DFT results

formula & system & functional & remark & initial-state shift in the 1s binding energy of one carbon atom caused by the defect centered 0.9 Å away [eV] & initial-state shift in the 1s binding energy of one carbon atom caused by the defect centered 2.0 Å away [eV] & initial-state contribution to the defect-induced C 1s binding-energy shift ΔEB of an individual atom 2.1 Å from the defect center (algebraically lower of 2 distinct shifts at that distance) [eV] & defect-induced chemical shift of the carbon 1s binding energy (initial state, one atom, higher-valued of 2 environments at 2.1 Å from the defect centre) [eV] & defect-induced Si 2p XPS binding energy shift in the initial-state approximation, averaged over 5 atoms located 3.1 Å from the center of the defect [eV] & initial-state shift in the 2p binding energy of one silicon atom caused by the defect centered 3.2 Å away [eV] \\
\hline
model 4 of SiO2 on polar 4H-SiC surfaces & C dangling bond (backed by three C, a C on a Si site of the top layer) with added Cl (charge 0; at the interface at the Si face (0001) of 4H-SiC; nearest its centre are Cl at 0.9 Å, C at 0.9 Å and C at 2.0 Å) in a stack & PBEsol on HSE06 geometries & atoms' shifts narrowly missed their lab check; one small model of the interface & 1.52 & 0.11 & 0.13 & 0.19 & 0.04 & 0.07 \\